Calculated properties

We ran DFT (LDA) on SrSnWO6 (P312) and found that its average high-frequency dielectric constant is 4.172, its isotropically averaged refractive index n(λ → ∞) is 2.043 and its Δn (ne − no) is -0.319.
We ran PBEsol+D3(BJ) on PbSi2CGe2 (P3m1) (under biaxial strain of +1% in the (11-20) plane) and found that its V/N is 20.3 Å³ per atom.
When In3AgAs2Se2 (P-4m2) is calculated with DFT-HSE06, the computed smallest direct gap is 0.476 eV and the hole conductivity effective mass (directional harmonic mean) is 0.122 mₑ.
When CaB2TiO6 (R-3c) (cell parameters taken from CaB2HfO6) is calculated with HISS+SOC, the computed band-gap energy is 5.67 eV.
When MnLiCsTe2 (I-4m2) is calculated with MS-B86bl (remark: not the ground state), the magnetization M is 1.00 μB per atom.
When La4O4TeS (Cmmm) (under biaxial strain of +0.8% in the (100) plane) is calculated with DFT-r2SCAN, the V/N is 21.5 Å³ per atom.
We ran DFT-r2SCAN on Ca2Na2SeTeF2 (P4mm) and found that its hole conductivity effective mass (directional harmonic mean) is 0.673 mₑ.
When Li2CsBr3 (P-4m2) is calculated with DFT-HSE06, the length of lattice vector a is 4.265 Å, the lattice parameter c is 10.01 Å, the volumetric mass density is 3.524 g/cm^3, the average nearest-neighbor distance ⟨dNN⟩ is 2.752 Å and the mean nearest-neighbour (NN) distance of bromine for a coordination number of 2 is 2.576 Å.
When RuInKH6 (P312) is calculated with DFT-HSE06, the CBM effective mass is 0.79 mₑ.
When NiCu2Ir2 (C2/m) is calculated with PBEsol+DMFT, the largest lasting magnetic moment of any d shell in the paramagnetic regime is 0.272 μB, the instantaneous d-shell moment (maximum over sites) is 1.016 μB and the quasiparticle mass enhancement is 1.438.
We ran DFT-PBEsol on PbK2STe (P21/m) and found that its bulk elastic modulus is 14 GPa.
We ran DFT-PBEsol on AuNaLi2O (P4/mmm) and found that its V/N is 14.4 Å³ per atom.
We ran DFT-PBEsol on Ca2PdCuAl4 (Amm2) and found that its intrinsic resistivity at 300 K is 17.0 micro-ohm cm.
When ZnInMg5 (P4/mmm) is calculated with SevenNet-0 (machine-learned potential), the lowest optical-branch frequency at the BZ center (negative for an imaginary mode) is 69.60 cm-1.
We ran optB88-vdW on SnMgF6 (Fm-3m) (remark: doubtful) and found that its hole conductivity effective mass (directional harmonic mean) is 3.016 mₑ.
We ran DFT-PBEsol on Al2SiO5 (Cmcm) (remark: without LO-TO splitting) and found that its top zone-centre optical mode is 980 cm-1.
We ran DFT-PBEsol on CdMgSSe (R3m) (under biaxial strain of -1.5% in the (0001) plane) and found that its lowest optical-branch frequency at the BZ center (negative for an imaginary mode) is 51.88 cm-1, its lattice thermal conductivity (κxx + κyy + κzz)/3 at 300 K is 7.653 W/(m·K), its κ_lat ⊥ c at 300 K is 8.216 W/(m·K), its lattice thermal conductivity κL along c at 300 K is 6.527 W/(m·K) and its mean κ_lat of the monoisotopic crystal at T = 300 K is 7.851 W/(m·K).
When AlCd2LiSe4 (I-4) (at 4 GPa) is calculated with DFT-PBEsol, the static dielectric constant ε0 is 8.8.
We ran DFT (LDA) on NiSi (Fm-3m) and found that its computed band-gap energy is 0.00 eV. In experiments on NiSi (Pnma), the band gap is 0 eV (metallic, no gap).
We ran DFT-r2SCAN on Sr3CaBa2F6 (C2/m) and found that its density of states within about 0.4 eV of the Fermi energy is 0.378 states/eV per atom, its largest normal-mode wavenumber at the simulation cell's Brillouin-zone center is 308.9 cm-1 and its energy relative to the composition-weighted average of BaSrF2 and CaSrF2 in their R-3m forms is 3.698 meV atom⁻¹.
We ran DFT-PBEsol on Sn2PbZnP3Sb (P1) (under biaxial strain of -0.5% in the (100) plane) and found that its V/N is 26.6 Å³ per atom.
We ran DFT-PBEsol on RhPdYMg (F-43m) (cell parameters taken from MgYPdAg) and found that its intrinsic resistivity at 300 K is 17.0 micro-ohm cm.
We ran DFT-r2SCAN on Al2CuAsSe2 (I-4m2) and found that its CBM effective mass is 0.21 mₑ.
When Mg4HgO5 (I4/m) is calculated with TPSSh, the computed smallest direct gap is 2.934 eV.
We ran DFT (LDA) on Al2NP (Pmn21) (at 3 GPa) (remark: doubtful: the gap is so narrow that the bands may be crossed or inverted) and found that its computed band-gap energy is 0.13 eV.
We ran DFT (LDA) on ZnMgGe2O6 (R3) and found that its longitudinal sound speed in the polycrystalline material is 7.427 km/s, its isotropic aggregate VS is 3.922 km/s and its Debye temperature (elastic) is 615.0 K.
We ran r²SCAN+D3(BJ) on ZrHfS3Se (Pm) (ε_[001] = +1%, uniaxial) and found that its V/N is 23.5 Å³ per atom.
When CsKBr2 (R-3m) (at 2 GPa) is calculated with HSE12, the computed band-gap energy is 6.09 eV.
We ran PET-MAD-S 1.6 (machine-learned potential) on Sn4Au2Pd (R-3m) (ε_[0001] = +2%, uniaxial) and found that its lowest optical-branch frequency at the BZ center (negative for an imaginary mode) is 29.92 cm-1.
We ran DFT-r2SCAN on MgAuP (P4/nmm) and found that its E_f is -0.26 eV/atom.
We ran r²SCANh on TiSiC2 (R3m) (at 4.5 GPa) and found that its computed band-gap energy is 2.12 eV.
When In2Ga2BAs5 (I-4m2) is calculated with DFT-r2SCAN, the V/N is 22.9 Å³ per atom.